Relaxed structures from a DFT study of Ge on Si's site next to Ge on Si's site in Si3N4 (P63/m)

They can include metastable forms and reference structures, such as a clean host or a free molecule. Learned potentials proposed many of the starting structures, and made any amorphous part.

A periodic cell (Ge2N96Si70, charge -2), relaxed in HSE06:
168
Lattice="0 -13.173 0 11.4082 -6.5865 0 -3.8027 6.5865 11.6245" pbc="T T T"
N 8.624 -15.338 0.714
Si 5.414 -14.68 0.721
Si 10.057 -14.36 0.713
Ge 2.431 -14.212 0.712
N 5.19 -12.956 0.715
N 8.973 -11.207 0.704
Si -0.085 -10.566 0.664
Si 7.383 -10.502 0.713
N 0.033 -8.795 0.725
N 7.617 -8.784 0.728
N 4.838 -8.739 0.745
Si 1.6 -8.094 0.704
Si 9.206 -8.09 0.728
Si 6.242 -7.74 0.741
N 1.395 -6.364 0.725
N 9.009 -6.369 0.729
N 5.161 -4.647 0.739
Si 3.592 -3.905 0.732
N 0.983 -2.187 0.734
N 3.859 -2.219 0.724
N 1.066 -11.702 1.162
Si 9.815 -11.665 2.142
N 10.3 -17.467 2.192
Si 7.834 -15.856 2.169
N 6.251 -15.13 2.177
N 10.008 -13.388 2.155
Si 5.142 -12.018 2.175
N 3.765 -10.972 2.212
N 6.562 -10.995 2.162
Si 4.009 -9.268 2.177
N 10.032 -8.552 2.187
N 2.434 -8.545 2.165
N 6.212 -6.797 2.193
Si 1.375 -5.427 2.177
Si 9 -5.395 2.178
Si 6.012 -5.078 2.183
N -0.007 -4.391 2.177
N 2.781 -4.409 2.187
N 7.584 -4.391 2.176
Si 0.21 -2.671 2.186
N 2.589 -13.397 2.344
Si 2.177 -11.728 2.341
N 8.619 -15.337 3.628
Si 5.411 -14.694 3.63
Si 10.038 -14.341 3.603
N 5.235 -12.968 3.636
N 8.969 -11.215 3.576
Si -0.223 -10.505 3.619
Si 7.385 -10.504 3.608
N 0.01 -8.784 3.629
N 4.822 -8.764 3.634
N 7.609 -8.787 3.631
Si 1.594 -8.115 3.622
Si 9.196 -8.096 3.632
Si 6.227 -7.75 3.638
N 1.416 -6.384 3.626
N 9.012 -6.374 3.63
N 5.174 -4.649 3.636
Si 3.599 -3.936 3.642
N 1.032 -2.183 3.646
N 3.838 -2.238 3.689
Si 2.466 -1.197 3.705
N 1.37 -11.188 3.775
N -1.389 -6.803 5.044
Si -1.592 -5.08 5.011
Si 5.19 -12.019 5.084
N 3.807 -10.983 5.12
N 6.578 -10.986 5.061
Si 4.016 -9.266 5.087
N 2.439 -8.548 5.08
N 6.203 -6.799 5.09
Si 1.377 -5.439 5.079
Si 8.987 -5.426 5.081
Si 6.018 -5.076 5.085
N 0 -4.396 5.056
N 2.784 -4.424 5.092
N 7.601 -4.391 5.078
Si 0.212 -2.678 5.09
Si 7.821 -2.675 5.077
N -1.367 -1.958 5.085
N 6.239 -1.969 5.09
N 2.416 -0.221 5.144
N -1.032 2.185 5.097
Si 2.215 -11.665 5.165
N 8.974 -11.212 6.417
N 8.632 -15.351 6.524
N 5.215 -12.968 6.537
Si -0.214 -10.505 6.541
Si 7.395 -10.503 6.521
N 0.017 -8.798 6.512
N 7.614 -8.781 6.531
N 4.816 -8.75 6.538
Si 1.599 -8.108 6.533
Si 9.202 -8.1 6.54
Si -1.36 -7.758 6.498
Si 6.23 -7.747 6.542
N 1.413 -6.384 6.531
N 9.01 -6.373 6.538
N 5.177 -4.622 6.533
Si 3.591 -3.918 6.543
N 1.024 -2.182 6.544
Si 5.398 -1.518 6.539
N 1.362 -11.221 6.597
N 3.809 -2.204 6.563
Si 2.427 -1.164 6.578
N 6.515 -10.931 7.946
N -1.359 -6.81 7.916
Si -1.597 -5.094 7.864
N -0.005 -4.389 7.942
Si 5.173 -11.999 7.983
N 3.78 -10.972 8.007
Si 4.015 -9.258 7.993
N 2.429 -8.547 7.992
N 6.198 -6.787 7.987
Si 1.368 -5.429 7.985
Si 6.016 -5.064 7.985
N 2.783 -4.416 7.989
N 7.601 -4.377 7.978
Si 0.209 -2.679 7.997
Si 7.828 -2.66 7.987
N 6.237 -1.963 7.989
N -1.359 -1.939 7.989
N 2.408 -0.202 8.017
Si -2.428 1.17 7.988
Si 2.199 1.52 8.035
N -1.029 2.193 7.999
N -2.547 -4.679 9.12
Si 7.406 -10.495 9.417
N -0.008 -8.757 9.441
N 4.824 -8.75 9.439
N 7.617 -8.762 9.438
Si 1.584 -8.086 9.445
Si -1.384 -7.669 9.429
Si 6.237 -7.74 9.442
N 1.404 -6.363 9.439
N 5.175 -4.621 9.434
Si 3.586 -3.918 9.446
N 1.042 -2.159 9.429
N 3.813 -2.201 9.448
Si -2.204 -1.495 9.443
Si 5.397 -1.508 9.44
N -2.414 0.23 9.435
N 5.194 0.211 9.432
N -2.778 4.429 9.434
Si 2.441 -1.155 9.458
N 1.351 1.971 9.473
Si -0.227 2.706 9.455
N -1.419 -6.672 10.805
Si 5.181 -12.006 10.893
N 3.785 -10.973 10.899
N 6.557 -10.99 10.865
Si 4.02 -9.258 10.891
N 2.442 -8.537 10.887
N 6.206 -6.793 10.894
Si 1.315 -5.397 10.89
Si 6.014 -5.071 10.884
Ge -1.858 -4.715 10.939
N 2.78 -4.419 10.89
N 7.597 -4.377 10.883
N 0.018 -4.298 10.897
Si 7.817 -2.655 10.89
Si 0.239 -2.623 10.897
N 6.228 -1.955 10.892
N -1.3 -1.826 10.88
N 2.406 -0.206 10.909
Si -2.43 1.169 10.895
Si 2.202 1.518 10.914
N -1.031 2.192 10.905
